Simulation summary

unsupported 6-cation-layer (001) slab cleaved from ferroelectric o-HfO2 (Pca21), polar axis c, 1×2 cell, with 2 × (OH⁻ added on the positive face and H⁺ added on the negative face), doped with 1 Y for Hf and 1 interstitial H per 52 Å² cell, dopants in the outermost cation layer at the polarization's positive face
functional: r2SCAN on r2SCAN+rVV10 geometries
remark: not checked against measurements; sensitive to the arrangement of H
Δ[E_vac(+P face) − E_vac(−P face)] on doping: -0.56 eV

unsupported 6-cation-layer (001) slab cleaved from ferroelectric o-Hf0.5Zr0.5O2 (Pca21), polar axis c, Hf and Zr in alternate planes, 1×2 cell, with 2 × (OH⁻ added on the positive face and H⁺ added on the negative face), doped with 2 N for O and 1 O vacancy per 53 Å² cell, dopants in the outermost cation layer at the polarization's negative face
functional: PBEsol on r2SCAN+rVV10 geometries
remark: not checked against measurements; includes a lasting rearrangement of the host; sensitive to the arrangement of H
Δ[E_vac(+P face) − E_vac(−P face)] on doping: -1.01 eV